At the PET-OMAD-S (machine-learned potential) level, ZrTiSn2Te8 (space group Cm) (remark: doubtful: it includes the strain energy of another functional's geometry) shows an enthalpy of formation of -0.47 eV/atom. According to DFT (r2SCAN), Co12CuPd3 (space group P-6m2) has an enthalpy of formation of 0.05 eV/atom. According to r2SCAN+rVV10, PdGeSe3 (space group C2/m) has an enthalpy of formation of -0.35 eV/atom. According to RPA@r2SCAN, BaSbAsP (space group C2) has an enthalpy of formation of -0.71 eV/atom. At the DFT (PBEsol) level, LaN2 (space group I4/mmm) shows an enthalpy of formation of -0.99 eV/atom. According to rSCAN, Sc2MnMoO6 (space group R3) (remark: doubtful: it includes the strain energy of another functional's geometry) has an enthalpy of formation of -2.87 eV/atom. According to DFT-LDA, TiV (space group P4/nmm) (remark: doubtful: it includes the strain energy of another functional's geometry) has an enthalpy of formation of 0.07 eV/atom. According to r2SCAN+D3(BJ), Ga3BP4 (space group Pmm2) (remark: doubtful: it includes the strain energy of another functional's geometry) has an enthalpy of formation of -0.39 eV/atom. At the hybrid DFT (HSE06) level, Mn4Pt2CuAg (space group C222) (remark: not the ground state) shows an enthalpy of formation of -0.38 eV/atom. At the mBEEF level, ScZnIn2 (space group Cmcm) (remark: doubtful: it includes the strain energy of another functional's geometry) shows an enthalpy of formation of -0.35 eV/atom. At the r2SCAN-L level, Y5PtS4 (space group I4/mmm) (remark: doubtful: it includes the strain energy of another functional's geometry) shows an enthalpy of formation of -1.98 eV/atom. At the optPBE-vdW level, La8SiGeP4Se2 (space group P-1) (remark: doubtful: it includes the strain energy of another functional's geometry) shows an enthalpy of formation of -1.54 eV/atom. At the DFT (PBEsol) level, Cu2CdGeS3Te (space group Cm) shows an enthalpy of formation of -0.34 eV/atom. At the PET-OMat-S (machine-learned potential) level, BaAl2S2Se2 (space group Cccm) shows an enthalpy of formation of -1.41 eV/atom. According to r2SCAN+SOC, Zr7TaC4 (space group P3m1) (remark: doubtful: it includes the strain energy of another functional's geometry) has an enthalpy of formation of -0.71 eV/atom. At the DFT (r2SCAN) level, TiNb2Zn6 (space group P6/mmm) shows an enthalpy of formation of -0.13 eV/atom.